Within HSE06@PBE, Sb4Se3Te3 (Pm) is found to have a theoretical electronic band gap of 0.6 eV. Experiment gives Sb2Se1.5Te1.5 (alloy) an optical gap of 0.09 eV (optical properties). Within PBE, Ti substituting for Ta (site 3 of 3) in TaNbO5 (P1) (1 in 6) is found to have a net spin magnetic moment per cell of 0.978 μ_B and a largest atomic spin magnetic moment of 0.103 μ_B. A vanadium-for-W substitution in tetragonal ordered Mo0.5W0.5O3 (P4/mmm) (1 in 4) was studied in PBE, where its a-axis length equals 5.379 Å, its cell length c equals 3.808 Å, its average nearest-neighbor distance at the 6-coordinate dopant site equals 1.883 Å and its volume change per atom equals -1.027 %. The (111) surface of cubic Al3Ag (Pm-3m) (18.8 Å film) was studied in RPBE, where its E_vac − EF equals 3.8 eV.